Calculated properties

An O atom (bonded to 3 In and 1 Zn at 2.12 to 2.18 Å) in amorphous InGaZnO4 of low density (5.53 g/cm³) (defect-free, quenched sample 6) was studied in HSE06 on r²SCAN geometries (remark: such values missed their lab check; a learned potential made the glass), where its nuclear quadrupole coupling constant C_Q of ¹⁷O equals 2.72 MHz.
Within r²SCAN, an O atom (bonded to 3 In and 2 Zn at 2.10 to 2.49 Å) in amorphous In-Ga-Zn-O (In:Ga:Zn = 5:1:3) (quenched structure 2, no defects) (remark: such values missed their lab check; a learned potential made the glass) is found to have a nuclear quadrupole coupling constant C_Q of ¹⁷O of 1.32 MHz and a quadrupolar asymmetry of 0.53.